Calculated properties

ωB97M-V (PySCF, basis: jun-cc-pV(Q+d)Z) gives the reaction of HF with the H₂Si unit of an H-terminated Si₄O₄ ring a reaction energy of -0.403 eV. CCSD(T) at the basis limit predicts that the reaction of HF with F3Si-OSi(OH)3 has a reaction energy of -0.055 eV. CCSD(T) (PySCF, jul-cc-pV(D+d)Z) gives the CF₃COF-loss channel of F₃Si–OCF₂CF₃ a reaction energy of -0.139 eV. CCSD(T) (PySCF, basis: def2-TZVPD, threshold: 0.0001) predicts that the reaction of HF with (HO)2Si in an F-capped Si2O2 ring has a reaction energy of -1.785 eV. CCSD(T) (PySCF, jul-cc-pV(D+d)Z) gives the COF₂-loss channel of F₃Si–OCF₃ a reaction energy of -0.200 eV. MP2 (Psi4, basis: jun-cc-pV(Q+d)Z) gives the CO-loss channel of F(H₃SiO)₂Si–OCF a reaction energy of -2.563 eV.